[r2SCAN+rVV10] (101) surface of α-cristobalite SiO2 with 4.9 Q³ silanols/nm², band of the bend of OH bonded to Si (mixed with the Si-O stretch of OH bonded to Si; motion of the slab's own bonds; one mode per cell) at the reacting site before the step O-H* + SiH3(NiPr2) → O-SiH3* + HNiPr2, 1.6 nm² supercell (remark: such values missed their lab check in r2SCAN+rVV10): harmonic normal-mode frequency = 983 cm^-1
[PBEsol] a-InGaZnO4 surface at a coverage of 6.9 OH/nm², band of the bend of OH bonded to Ga and In (the higher in wavenumber of 2 such; one mode per cell) at the reacting site before the step O-H* + Si(OEt)4 → O-Si(OEt)3* + EtOH, 1.2 nm² supercell (remark: such values missed their lab check in r2SCAN+rVV10; one small patch, and a learned potential made the glass): harmonic normal-mode frequency = 922 cm^-1